First-principles data

| formula | system | theory | remark | mean bond angle at the anions that join octahedra [degrees] |
|---|---|---|---|---|
| Ruddlesden-Popper-type Ba5Sn4O13 | stress-free, space group I4/mmm, the ideal Ruddlesden-Popper cell's axes a ≤ b | r²SCAN+rVV10 | not checked against measurements | 179.4 |